Simulation summary

crystal; system; theory; remark; combined IAO charge of all outer-sphere H2O molecules [e]
aqueous [Ce(NO3)(H2O)8]³⁺; "tricapped trigonal prismatic, singlet, ligand bound by 1 O; ligand, in any protonation state: nitrate"; ωB97M-V/SMD//B3LYP-D4 with 12 explicit outer waters; -; 0.94
aqueous-phase [Zn(C₄H₁₃N₃)(H₂O)₃]2+; "octahedral, singlet, ligand bound by 3 amine N; ligand, in any protonation state: diethylenetriamine"; ωB97M-V/SMD//B3LYP-D4 with 12 explicit outer waters; -; 0.37
[Pt(NH₂OH)(OH)(H₂O)₂]⁺(aq); "square planar, singlet, ligand bound by 1 amine N, protonated at O on N; ligand, in any protonation state: hydroxylamine"; ωB97M-V/SMD//B3LYP-D4 with 12 explicit outer waters; -; 0.33
[Mn(C₃H₂O₄)₂(H₂O)₂]²⁻ dianion in the aqueous phase; "octahedral, sextet, ligand bound by 4 carboxyl O; ligand, in any protonation state: malonate"; ωB97M-V/SMD//B3LYP-D4 with 12 explicit outer waters; -; -0.49
[Cr(C₂H₃O₂)(OH)(H₂O)₄]⁺(aq); "octahedral, quartet, ligand bound by 1 carboxyl O; ligand, in any protonation state: acetate"; ωB97M-V/SMD//B3LYP-D4 with 12 explicit outer waters; -; 0.32
aqueous [Pt(SO₄)(OH)(H₂O)₂]⁻ ion; "square planar, singlet, ligand bound by 1 sulfuryl O; ligand, in any protonation state: sulfate"; ωB97M-V/SMD//B3LYP-D4 with 12 explicit outer waters; -; -0.15
aqueous-phase [Ru(HO₂)₂(H₂O)₄]2+; "octahedral, triplet, ligand bound by 2 O, protonated at O ×2; ligand, in any protonation state: peroxide"; ωB97M-V/SMD//B3LYP-D4 with 12 explicit outer waters; a ligand is largely a radical, so the oxidation state is only formal; 0.86